Simulation summary

yttrium germanide (Y5Ge3) [#193]
functional: HSEsol
density of states within about 0.4 eV of the Fermi level: 0.415 states/eV per atom

intermetallic Hf4NiSn [#124]
functional: SevenNet-0 (machine-learned potential)
remark: without LO-TO splitting
highest zone-center phonon: 256 cm⁻¹

vacancy-ordered double perovskite Cs2SnBr6, (111) slab, 12.5-Å-thick slab
functional: PET-MAD-S 1.6+D3(BJ) (machine-learned potential)
surface energy: 0.15 J/m²

calcium palladium hydride (Ca2PdH4) [#139], (100) slab, 3.5-Å-thick slab
functional: DFT-r2SCAN
electron affinity: 2.91 eV

potassium sodium lithium telluride (K2NaLiTe2) [#115]
functional: DFT-HSE06
electron effective mass: 0.24 electron masses

silver aluminum oxide (AgAlO2) [#122], (110) slab, 5.2-Å-thick slab
functional: DFT-HSE06
calculated smallest direct gap: 2.986 eV

SnGe [Cm], Bi substituting for Ge (next to 2 Ge and 2 Sn), 1 in 18
functional: DFT-r2SCAN
lattice constant a: 14.41 Å
lattice constant b: 4.391 Å
lattice constant c: 6.157 Å
mean distance from the doped site to its 4 nearest neighbours: 2.858 Å
change in volume per atom: 2.294 %

Hf3SnSe6Te2 [#8]
functional: r2SCAN+D3(BJ)
calculated band gap: 0.00 eV